Computed values

When AlCdAsS (space group R3m, rhombohedral) is calculated with PBEsol on HSE06 bands+SOC (remark: doubtful), the electron mobility at 300 K (mean over directions) is 788.7 cm²/(V s), the electron mobility at 300 K (in the basal plane) is 736.7 cm²/(V s), the electron mobility at 300 K (along c) is 892.7 cm²/(V s), the hole mobility at 300 K (mean over directions) is 125.8 cm²/(V s), the hole mobility at 300 K (in the basal plane) is 170.0 cm²/(V s) and the hole mobility at 300 K (along c) is 37.17 cm²/(V s).
When Au2SiS3 (space group Cmc2_1, orthorhombic) is calculated with HSE06+D3 (remark: without LO-TO splitting), the top optical phonon is 557 cm-1.
When intermetallic YRhPdIn (space group F-43m, cubic) is calculated with HSE06 hybrid DFT, the energy of formation is -0.94 eV/atom.
When BeCdHgZnS4 (space group Pm) is calculated with DFT (PBEsol), the volume is 20.4 Å³/atom.